Calculated properties

Compound	Space group	Case	experiment	Method	Remark	Result
4H-SiC	-	As-vacancy pair (AsSi–VC), on a hexagonal Si lattice site and a quasi-cubic C lattice site, total spin moment 0 μB in the +3 charge state and 1 μB in the +2 charge state	-	DD-r2SCAN	the pair isn't bound at some charges	transition level above valence band (+3/+2) 0.84 eV; transition level below conduction band (+3/+2) 2.66 eV
a vacancy of S in free-standing monolayer 2H-MoS2	-	-	-	dielectric-dependent range-separated hybrid r2SCAN	such values missed their lab check	transition level above valence band (+1/0) 0.13 eV; transition level below conduction band (+1/0) 2.62 eV; transition level relative to the vacuum level (+1/0) -6.52 eV; transition level above valence band (0/-1) 2.06 eV; transition level below conduction band (0/-1) 0.69 eV; transition level relative to the vacuum level (0/-1) -4.60 eV
HfSiO4	I41/amd	In incorporated on the Si sublattice (InSi)	-	G0W0 from r2SCAN + r2SCAN relaxation energies	a charge may not be stable; an unsure finite-size correction; the carriers may be the host's own; the host's gap may be too narrow; the carriers probably lie mostly on the host's atoms; not converged with the cell's size; not checked against measurements	transition level above valence band (+3/+2) 0.60 eV
Ge	-	substitutional F (FGe)	-	DD-RSH-CAM	an unsure finite-size correction; not converged with the cell's size; spin-orbit coupling matters here, and is left out; a less sure level; this method missed its lab check	transition level above valence band (0/-1) 0.31 eV; transition level below conduction band (0/-1) 0.40 eV
Ni interstitial within a freestanding 2H-MoTe2 monolayer	-	-	-	rev-vdW-DF2	such values missed their lab check	transition level above valence band (+1/0) -0.17 eV; transition level below conduction band (+1/0) 1.27 eV; transition level relative to the vacuum level (+1/0) -5.25 eV; transition level above valence band (0/-1) 1.22 eV; transition level below conduction band (0/-1) -0.11 eV; transition level relative to the vacuum level (0/-1) -3.86 eV
α-quartz GeO2	P3121	Mo on Ge's site	-	G0W0 from r2SCAN + r2SCAN relaxation energies	less sure for a partly filled d or f shell; the host's gap may be too narrow; not converged with the cell's size; not checked against measurements	transition level above valence band (+2/+1) 3.25 eV
h-BN	P63/mmc	Se on N's site	-	G0W0 from r2SCAN + r2SCAN+rVV10 relaxation energies	the host's gap may be too narrow; not converged with the cell's size; not checked against measurements	transition level above valence band (+1/0) 4.23 eV; transition level above valence band (0/-1) 4.64 eV
ordered In0.125Al0.875N	Cm	Ni incorporated on the In sublattice (NiIn), alloy with an ordered atomic arrangement	-	r2SCAN with HSE06 band edges	less sure for a partly filled d or f shell; the host's gap may be too narrow; this method missed its lab check	transition level above valence band (+1/0) 0.68 eV; transition level below conduction band (+1/0) 3.85 eV; transition level above valence band (0/-1) 2.71 eV; transition level below conduction band (0/-1) 1.82 eV
GaN	-	Fe incorporated on the Ga sublattice (FeGa)	-	DD-RSH-CAM	less sure for a partly filled d or f shell; a charge may not be stable; this method missed its lab check	transition level above valence band (+1/0) 0.08 eV; transition level below conduction band (+1/0) 3.55 eV
alpha-quartz SiO2	-	As-H pair (As(Si)–H(i)), μ_tot(q = +1) = 1 μB, μ_tot(q = 0) = 0 μB, q = +1 in a metastable atomic configuration	-	DFT-HSE06	it has rearranged away from the named sites; one charge is never the lowest (negative U)	transition level above valence band (+1/0) 1.37 eV; transition level below conduction band (+1/0) 6.45 eV
interstitial O in amorphous Ga-Zn oxide (Ga:Zn = 2:1)	-	at a site where it rests at charge 0 as a peroxide ion, with O bonded to Ga at 1.92 Å, Zn at 1.96 Å, and O bonded to Ga at 1.87 Å	-	HSE06 (relaxed in HSE06)	a learned potential made the glass; not checked against measurements, and a related check on crystals missed; one site in one model	transition level above valence band (0/-2) 0.93 eV
fluorite CeO2	-	N interstitial (N(i))	-	DFT-HSE06	a lower state may be missing; r2SCAN misplaces the host's 4f levels; the host's gap may be too narrow; this method missed its lab check	transition level above valence band (+3/+2) 1.35 eV; transition level below conduction band (+3/+2) 2.27 eV; transition level above valence band (+2/+1) 1.93 eV; transition level below conduction band (+2/+1) 1.70 eV; transition level above valence band (+1/-1) 2.51 eV; transition level below conduction band (+1/-1) 1.12 eV
bixbyite In2O3	-	Au interstitial (Au(i))	-	DD-RSH-CAM + a hydrogenic model with r2SCAN's band mass	a lower state may be missing; spin-orbit coupling matters here, and is left out; less sure for a partly filled d or f shell; the host's gap may be too wide; this method missed its lab check	transition level above valence band (+1/0) 3.65 eV; transition level below conduction band (+1/0) 0.03 eV
cubic ZnS	-	Sn incorporated on the Zn sublattice (SnZn), spin magnetic moments of 1 and 0 μB in charge states +1 and 0, respectively	-	DD-r2SCAN	-	transition level above valence band (+1/0) 2.10 eV; transition level below conduction band (+1/0) 1.84 eV
cubic diamond (C)	-	substitutional O (OC)	C60 (Fm-3m): defect level below the conduction band 0.3 eV (film, for O, acceptor-like recombination centre)	DFT-HSE06	the host's gap may be too narrow	transition level above valence band (+2/+1) 0.34 eV; transition level below conduction band (+2/+1) 4.95 eV; transition level above valence band (+1/0) 2.02 eV; transition level below conduction band (+1/0) 3.28 eV; transition level above valence band (0/-1) 4.14 eV; transition level below conduction band (0/-1) 1.16 eV
an extra Al atom in amorphous MgSiO3	-	mean over cells' lowest sites	-	HSE06 on r2SCAN geometries	not checked against measurements; a learned potential made the glass; a charge between them is left out, as it didn't stay on the guest	transition level above valence band (+3/+1) 3.82 eV
m-HfO2	-	Au interstitial (Au(i)), ground-state structure at each charge state q	-	DFT-HSE06	not checked against measurements	transition level above valence band (+3/+1) 2.13 eV; pressure coefficient of the transition level's height above the valence band (+3/+1) -9 meV/GPa; pressure coefficient of the transition level's depth below the conduction band (+3/+1) 9 meV/GPa
zinc-blende GaAs	F-43m	As on Ga's site, net spin 0 μB at charge +2 and 1 μB at charge +1	-	DD-r2SCAN	-	transition level above valence band (+2/+1) 0.41 eV; transition level below conduction band (+2/+1) 0.93 eV
anatase TiO2	I41/amd	interstitial Li	-	DD-RSH-CAM + a hydrogenic model with r2SCAN's band mass	a lower state may be missing; this method missed its lab check	transition level above valence band (+1/0) 4.66 eV; transition level below conduction band (+1/0) 0.00 eV
alpha-Al2O3	-	Ni interstitial (Ni(i))	-	G0W0 from r2SCAN + r2SCAN relaxation energies	a lower state may be missing; less sure for a partly filled d or f shell; an unsure finite-size correction; the carriers may be the host's own; a charge may not be stable; the host's gap may be too narrow; not converged with the cell's size; not checked against measurements	transition level above valence band (+4/+3) 0.94 eV
hexagonal La2O3	P-3m1	interstitial H, net spin 1 μB at charge 0 and 0 μB at charge -1, in a metastable form at charge 0	-	DFT-r2SCAN	one charge is never the lowest (negative U); this method missed its lab check	transition level above valence band (0/-1) 1.16 eV; transition level below conduction band (0/-1) 3.06 eV
tetragonal rutile SnO2	-	B interstitial (B(i))	-	HSE06 + a hydrogenic model with r2SCAN's band mass	a lower state may be missing; the host's gap may be too narrow; this method missed its lab check	transition level above valence band (+3/+2) 2.64 eV; transition level below conduction band (+3/+2) 0.22 eV; transition level above valence band (+2/+1) 2.76 eV; transition level below conduction band (+2/+1) 0.10 eV; transition level above valence band (+1/0) 2.84 eV; transition level below conduction band (+1/0) 0.03 eV
ZnO	-	N interstitial (N(i)), spin magnetic moments of 0 and 1 μB in charge states +3 and +2, respectively	-	HISS	the same atoms are lower as another defect; one charge is never the lowest (negative U); this method missed its lab check	transition level above valence band (+3/+2) 1.06 eV; transition level below conduction band (+3/+2) 2.40 eV
ZnTe	-	Re incorporated on the Zn sublattice (ReZn)	-	r2SCAN+rVV10 with HSE06 band edges	spin-orbit coupling matters here, and is left out; less sure for a partly filled d or f shell; a charge may not be stable	transition level above valence band (+2/+1) 0.10 eV; transition level below conduction band (+2/+1) 2.22 eV; transition level above valence band (0/-1) 1.85 eV; transition level below conduction band (0/-1) 0.48 eV; transition level above valence band (-1/-2) 1.97 eV; transition level below conduction band (-1/-2) 0.35 eV